## substitutional nitrogen impurity (N_O) in amorphous In-Ga-Zn-O of composition In:Ga:Zn = 2:3:1
HISS results
remark: a learned potential made the glass; not checked against measurements, and a related check on crystals missed; a single hole may be bound too weakly
site-to-site σ of the effective U: 0.81 eV